Calculated properties

Q: What does r2SCAN give for tetragonal Heusler MnRh<sub>2</sub>Sb?
A: The largest atom-resolved magnetic moment is 3.97 μB, the magnetization is 0.85 T, the magnitude of the spin polarization at the Fermi level is 5 % and the min(E<sub>non</sub>-FM) − E<sub>FM</sub> is 16 meV per magnetic atom.

Task: estimate the r2SCAN+U result for Al<sub>4</sub>Mn<sub>13</sub>Bi<sub>2</sub>Ge<sub>2</sub>O<sub>28</sub> (space group C2/m) (remark: the magnetic order is undecided).
Answer: largest atom-resolved magnetic moment 4.31 μB, magnetization 0.10 T and min(E<sub>non</sub>-FM) − E<sub>FM</sub> -44 meV per magnetic atom